Simulation summary

With LDA, we obtain for InAl3O6 (space group Cm, No. 8) (lattice fixed to that of InGa3O6) an effective mass of electrons of 0.33 m0.

With PBE+U, we obtain for Li2Ti3VO8 (space group P63mc, No. 186) a magnetization M of 0.00 μ_B/atom.

Calculations on V6GaSn (space group Pm-3, No. 200) (FM) with LDA yield a DOS within ~0.2 eV of EF of 1.785 states/eV per atom and a largest on-site spin moment of 0.000 μ_B.

Calculations on Cd2SeTe (space group P3m1) (+2.25% biaxial strain in the (0001) plane, other dimensions held) with bond-order (force field) (remark: without LO-TO splitting) yield a top zone-centre optical mode of 204 cm⁻¹.

Calculations on K2TeCl3Br3 (space group R3m, No. 160) with PET-OMAD-S+D3(BJ) (machine-learned potential) yield a softest optical mode frequency at q = 0 (negative if unstable) of -43.87 cm⁻¹.

Calculations on K2MnF4 (space group I4/mmm) (+1% biaxial strain in the (001) plane) with HSE06 yield a largest on-site spin moment of 4.208 μ_B. In experiments on unstrained K2MnF4 (K2NiF4 type, I4/mmm), the ordered moment is 4.54 μB (single crystal, for Mn, 4.2 K, neutron scattering).

Calculations on Sn3GeO4 (space group C2/m, No. 12) with rev-vdW-DF2 yield a minimum first-shell distance around Ge of 1.916 Å and a longest Ge–X distance (X = first-shell neighbor) of 1.941 Å.

With PBEsol+D3(BJ), we obtain for a 2D form of InSe (in-plane εxx = εyy = +2%) a CBM depth below vacuum of 4.44 eV.

With PBEsol, we obtain for Mo9PtCoCu (space group P4mm, No. 99) a density of 11.30 g/cm^3, a ⟨dNN⟩ of 2.705 Å, a lattice parameter a of 3.883 Å, a lattice constant c of 11.51 Å and a mean Co-site bond distance (CN = 12) of 2.706 Å.

Calculations on BaCaZr2O6 (space group P4/mmm, No. 123) with revPBE (remark: doubtful: it includes the strain energy of another functional's geometry) yield an energy per atom referenced to the Imm2 structure of 37.85 meV per atom.

With r2SCAN, we obtain for ScVH2 (space group Pmmm, No. 47) (lattice fixed to that of ScNbH2) a DOS within ~0.2 eV of EF of 0.490 states/eV per atom.

Calculations on Sc3TiN4 (space group Pm-3m) (+3% uniaxial strain along [111]) with PBE (remark: doubtful) yield a DOS within ~0.2 eV of EF of 0.167 states/eV per atom.

Calculations on Ca2VFeO5 (space group Cc, No. 9) with r2SCAN yield a magnetization M of 0.00 μ_B/atom.

Calculations on ZrSiC2 (space group R3m, No. 160) (at 7.5 GPa) with PBEsol yield a cell volume per atom of 12.6 Å^3/atom.

With PBEsol, we obtain for Ga7As6Sb (space group I-4m2, No. 119) (-0.8% biaxial strain parallel to (001)) a cell volume per atom of 23.3 Å^3/atom.

Calculations on Ba2SO (space group P4/mmm, No. 123) with PBE (remark: doubtful: it includes the strain energy of another functional's geometry) yield a ΔEf of -2.09 eV/atom.